Computed values

compound; space group; case; method; net spin moment [Bohr magnetons per atom]
ordered CoGa₀.₅Al₀.₅; Fm3̄m; (110)-oriented surface, 4.0 Å film; DFT (PBEsol); 0.34